First-principles data

## W2VTiN4 (Amm2, No. 38)
DFT (r2SCAN) results
N(E) within ~0.2 eV of EF: 0.303 states/eV per atom

## Ca3SeC3 (P-6m2, No. 187), uniaxially strained by -0.75% along [0001]
B3LYP results
softest optical mode frequency at q = 0 (negative if unstable): 82.33 cm-1